Within r2SCAN ΔSCF on r2SCAN+rVV10 geometries, a C atom (in C4H10AlO; bonded to H, O and 2 C) of reacted AlMe2(OiPr) (split into C4H10AlO (on Ga and O) and CH3 (on Ga)) on clean (010) surface of β-Ga2O3 (coverage 0.73 per nm²) (remark: its lab check passed, but had no case like this; the surface is metastable, as it has a lower form; other products may be lower) is found to have a C 1s binding energy (referenced to the vacuum level of the adsorbate-free surface, calibrated to one measured line) of 291.91 eV.

Within r2SCAN+rVV10//rev-vdW-DF2, the reaction Mo((CH3)3CN)2Cl2* → Mo((CH3)3CN)2Cl* + Cl* on Mo(110) precovered with 24.0 B per nm² (1.75 nm² cell) (remark: the same calculation in rev-vdW-DF2 missed its lab check on clean surfaces' barriers; an adsorbed state may be short-lived; the barrier may be far too high, as the path may not begin at the reactant's lowest pose; the search may have missed a lower arrangement of the layer; no saddle was found on the path) is found to have a maximum energy along the proposed reaction path, relative to the adsorbed reactant of 1.09 eV.